According to DFT-PBEsol, Mg$_2$STe (P3m1, no. 156) has a density of 3.144 g/cm³, a mean distance to the nearest neighbour of 2.532 Å, a lattice constant a of 4.278 Å, a lattice constant c of 6.939 Å and a mean distance from the Mg site to its 4 nearest neighbours of 2.624 Å.
At the PET-MAD-S 1.6+D3(BJ) (machine-learned potential) level, LuNaO2 (R-3m) (at 1.5 GPa) shows a volume of 15.6 Å³ per atom.
At the GFN1-xTB (tight binding) level, cubic AlP (+1.5% strain along the [001] axis, no transverse cell relaxation) shows an energy relative to the unstrained cell of 1.485 meV/atom and a uniaxial stress, positive in tension of 1.445 GPa.
At the DFT-PBEsol level, a sheet of Sn5S9Se (+1% biaxial strain in its plane) shows a hole mass (harmonic mean over directions) of 0.445 m_e, an energy relative to the unstrained cell of 2.023 meV/atom and a mean in-plane stress, positive in tension of 0.868 N/m.
According to DFT-PBE, Fe$_3$NiB$_2$ (Fmm2, no. 42) (-3% uniaxial deformation along [001]) has a net moment of 0.96 μB per atom.
According to DFT-PBEsol, Ga4P2AsSb (I-4) (+0.8% biaxial strain in the (110) plane) has a mean electron mass of 0.06 electron masses.
According to PET-OMAD-S+D3(BJ) (machine-learned potential), AlN (P63/mmc) (started as NiAs type) has a bulk modulus of 260 GPa. When AlN (wurtzite, P63mc) is measured, the bulk modulus is 202 GPa.
At the AM05 level, Fe$_3$Ni$_6$GeSi$_2$ (P$\bar{3}$m1, no. 164) shows a net moment of 0.76 μB per atom.
At the HSE06+D3(BJ) level, a sheet of InGaSe$_2$ (+1.6% in-plane uniaxial strain perpendicular to the shortest lattice vector) (remark: doubtful) shows an electron affinity of 4.21 eV.
According to BKS (force field), rutile-type SiO$_2$ (remark: doubtful) has an energy relative to the Cm structure of -215.5 meV/atom.
According to GFN1-xTB (tight binding), a sheet of CuI (remark: without LO-TO splitting) has a top optical phonon of 185 cm⁻¹.
According to DFT-PBE, orthorhombic PtSi (Pnma) has an elastic Debye temperature of 318.4 K.